Calculated properties

According to r2SCAN+rVV10, the removal of one surface atom as GeBr4(g) on initially bare Si0.5Ge0.5(100), with buckled dimers (p(2×2)), after adsorbing 4.9 Br per nm² (1.23 nm² cell) (remark: not checked against measurements; an upper bound; one random arrangement of the alloy) has an E_removal (easiest site found, any ligands from the surface) of 6.53 eV.